First-principles data

At the PBEsol on HSE06 geometries level, an O vacancy with added NH (charge +5; spin moment 1 μB; 1.3 Å into the amorphous In2O3 from the interface; nearest its centre are O at 0.9 Å, H at 1.4 Å and N at 1.4 Å) in a stack of amorphous In2O3 with an amorphous HfO2 overlayer (remark: atoms' shifts narrowly missed their lab check; one small model of the interface; includes a wider rearrangement of the stack; atoms move off their sites; the passivant doesn't stay bonded at the defect) shows an initial-state In 3d BE shift due to the defect for the atom with the lower of 2 distinct values 3.6 Å from its center of 0.41 eV, an initial-state ΔBE(In 3d) due to the defect (single atom, higher ΔBE of 2 site types 3.6 Å from defect center) of 0.73 eV, a defect-induced initial-state O 1s CLS of a single atom at 3.8 Å from the centre of the defect of 0.16 eV, a defect-induced initial-state O 1s CLS of a single atom at 3.9 Å from the centre of the defect of 0.05 eV and a defect-induced initial-state O 1s CLS of a single atom at 4.2 Å from the centre of the defect of 1.14 eV.